## aqueous-phase Si–N bond breaking by HF in silicon nitride modeled by the Si(NH2)(OH)2-N(SiH3)2 cluster, 3 additional explicit H₂O, etchant at 1 mol L⁻¹, associative reaction path
LC-ωPBE-D3(BJ)/SMD//B3LYP-D4 results
remark: this method missed its lab check
Gibbs energy of the product complex relative to the separated reactants (25 °C): -64.6 kJ/mol

## wet-chemical scission of the organosilicate low-k model compound SiF3–CH3 at its Si–C bond by F⁻ plus NH4⁺ in aqueous medium, associative route in 1 M pre-associated etchant with 3 extra explicit solvent waters
ωB97M-V/C-PCM//B3LYP-D4 results
remark: this method missed its lab check
Gibbs energy of the product complex relative to the separated reactants (25 °C): -108.6 kJ/mol

## wet chemical oxidation of the Ge-Si bond in SiGe (cluster model Ge(SiH3)2(OH)-SiH3) by HO2⁻ in water, 1 M etchant, +3 explicit H2O, multi-step oxidation
r2SCAN-D4/SMD//B3LYP-D4 results
remark: this method missed its lab check
Gibbs energy of the product complex relative to the separated reactants (25 °C): -439.7 kJ/mol

## the aqueous cleavage of the Si-N bond of Si(NH2)2F-NHSiH3 (a cluster model of silicon nitride) by HF, 1 further explicit water, etchant at 1 mol/L, associative path
PBE0-D3(BJ)/SMD//B3LYP-D4 results
remark: this method missed its lab check
Gibbs energy of the product complex relative to the separated reactants (25 °C): -75.8 kJ/mol

## the aqueous cleavage of the In-O bond of [In(OH)3-OSi(OH)3]⁻ (a cluster model of a silicate of In) by HCl, 3 further explicit waters, etchant at 1 mol/L, its parts already together, a path on which the metal first binds the new group
r2SCAN-D4/SMD//B3LYP-D4 results
remark: this method missed its lab check; includes the metal's uptake of water; the metal may hold too few waters; forms with a further bridge, which can be much lower, were left out
Gibbs energy of the product complex relative to the separated reactants (25 °C): -65.7 kJ/mol

## Si–N bond cleavage by F⁻ in the silicon nitride cluster model Si(NH2)3-NHSiH3 in aqueous solution, 3 additional explicit H₂O, etchant at 1 mol L⁻¹, associative reaction path
PBE0-D3(BJ)/SMD//B3LYP-D4 results
remark: this method missed its lab check
Gibbs energy of the product complex relative to the separated reactants (25 °C): 13.6 kJ/mol

## Si-Si bond cleavage in Si(SiH3)F2-SiH3 (a cluster model of silicon) by OH⁻ in aqueous solution, 3 additional explicit H₂O, etchant at 1 mol L⁻¹, associative reaction path
PBE0-D3(BJ)/SMD//B3LYP-D4 results
remark: this method missed its lab check
Gibbs energy of the product complex relative to the separated reactants (25 °C): -144.0 kJ/mol

## aqueous In(OH)2(H2O)-OIn(OH)2(H2O) + H2O2 reaction (In–O cleaved, etchant O–O bond preserved, In2O3 cluster model), 3 additional explicit water molecules, 1 M etchant, pathway in which the metal first binds the incoming group
ωB97M-V/SMD//B3LYP-D4 results
remark: this method missed its lab check; includes the metal's uptake of water; the metal may hold too few waters; forms with a further bridge, which can be much lower, were left out
Gibbs energy of the product complex relative to the separated reactants (25 °C): -4.9 kJ/mol